DFT results

The (010) face of orthorhombic sodium peroxide (NaO) (Immm, #71) (9.7 Å film) was studied in r2SCAN+rVV10, where its surface formation energy equals 0.7 J/m².
Substitutional Ru on the Co site (Ru_Co) in rhombohedral La3CoBi (R-3m, #166) (1 in 7) was studied in r2SCAN+rVV10, where its N(E) within ~0.4 eV of EF equals 0.842 states/eV per atom.
Within DFT (r2SCAN), Be substituting for Sn in stannite Cu2HgSnSe4 (I-42m) (1 in 4) (remark: doubtful: the moment doesn't fit the electron count, so bands are partly filled on this k-mesh) is found to have a net spin magnetic moment per cell of 0.886 μB and a max. atomic spin moment ms of 0.050 μB.
Mn substituting for Ru in RuI3 (P63/mcm) (1 in 6) was studied in HISS, where its net spin magnetic moment per cell equals 1.002 μB and its max. atomic spin moment ms equals 4.471 μB.
The (001) face of monoclinic gallium niobate (GaNbO4) (P2/c, #13) (7.4 Å film) was studied in hybrid DFT (HSE06), where its computed minimum direct band gap equals 4.269 eV.
Within hybrid DFT (HSE06), tetragonal Fe2IrAl3 (P4/mmm, #123) (remark: doubtful: it includes the strain energy of another functional's geometry) is found to have a formation enthalpy of -0.4 eV/atom.
A neutral In-on-Zn antisite defect (In_Zn) in tetragonal La2ZnIn (P4/mmm, #123) (32-atom cell, from the pure elements) was studied in MACE-MPA-0 (machine-learned potential), where its formation enthalpy equals -0.3 eV.
Measurements on KTaO3 (Pm-3m) find an electron mass of 0.5 m_e (density-of-states, degenerate n-type, Schottky barrier tunnelling). Within hybrid DFT (HSE06), orthorhombic potassium tantalate (KTaO3) (Amm2, #38) is found to have an average electron effective mass of 0.40 m_e.
Within DFT (r2SCAN), a neutral Mg vacancy (V_Mg) in rhombohedral Mg2LaNi9 (R-3m, #166) (36-atom cell) is found to have a mean outward relaxation of the nearest neighbours around the defect of -0.002 Å and a maximum host-atom displacement Δr_max of 0.175 Å.
Within SOGGA, a neutral La vacancy (V_La) (site 1 of 3) in orthorhombic La3Ti4O12 (Amm2, #38) (38-atom cell, from the pure elements) (remark: doubtful: it includes the strain energy of another functional's geometry) is found to have a formation enthalpy of 7.3 eV.
Within AM05, a neutral Pb-on-Te antisite defect (Pb_Te) in monoclinic Pb4S2SeTe (C2, #5) (32-atom cell, from the pure elements) (remark: doubtful: it includes the strain energy of another functional's geometry) is found to have a formation enthalpy of 2.4 eV.
the monoclinic MgAu3Zn4(010) surface (C2/m, #12) (9.1 Å film) was studied in r2SCAN+SOC, where its N(E) within ~0.2 eV of EF equals 0.268 states/eV per atom.